DFT results

r2SCAN run on a-InGaZnO4 (cooling rate 3 K/ps), In atom (bonded to 6 O; 2.81 Å from the defect) at interstitial H (charge +1; as a hydroxyl; nearest metals In at 2.3 Å, Zn at 2.4 Å, Zn at 2.4 Å, Ga at 2.7 Å and In at 2.8 Å) (remark: such values missed their lab check, which had only other elements; a learned potential made the glass; includes a lasting rearrangement of the glass) finished: ¹¹⁵In nuclear quadrupole coupling constant (C_Q) = -151 MHz, asymmetry parameter η of the electric field gradient tensor = 0.75